Simulation summary

crystal	case	method	remark	¹⁷O QCC (C_Q) [MHz]
amorphous InGaZnO4 (cooled at 270 K/ps)	O atom (bonded to 1 In and 3 Zn; 3.05 Å from the defect) at interstitial H (charge -1; as H on metal; nearest metals Ga at 1.8 Å, Zn at 1.8 Å, Zn at 2.0 Å, Ga at 2.7 Å and In at 3.5 Å)	HSE06 on r2SCAN geometries	such values missed their lab check; a learned potential made the glass; usually not the lowest form at this charge	2.36